DFT results

Formula	Case	Theory	Remark	Migration barrier of the pair of substitutional F and a vacancy on W sites (along [010]) [eV]	Migration barrier of the pair of substitutional F and a vacancy on W sites (along [-100]) [eV]	Migration barrier of the interstitial F (along [010]) [eV]	Migration barrier of the interstitial F (along [-100]) [eV]
F diffusion along the coincidence interface of W(001) with TiN(001)	periodic interface cell with 8:9 surface cells, 45° between the lattices, TiN strain -0.2% × -0.2%	RPBE	the same calculation in r2SCAN missed its lab check; an idealized interface	3.32	3.32	2.08	2.08